Simulation summary

Task: estimate the HSE12 result for RuNiAl2 (P4/mmm).
Answer: DOS within ~0.2 eV of E_F 0.185 states/eV per atom, Fermi velocity averaged over the Fermi surface 8.859 10⁵ m/s, Voigt–Reuss–Hill shear modulus 119.4 GPa, Young's modulus (Voigt–Reuss–Hill average) 297.6 GPa, single-crystal elastic constant C11 346.8 GPa and single-crystal elastic constant C12 134.1 GPa

Task: estimate the r2SCAN+SOC result for LuC2 (C2/m).
Answer: DOS within ~0.2 eV of E_F 0.088 states/eV per atom